Compound  Space group  System  Functional  Cell volume per atom [Å3/atom]
AlIr6Zn5  No. 71  under uniaxial strain of +1% in the [100] direction  DFT-PBEsol  13.4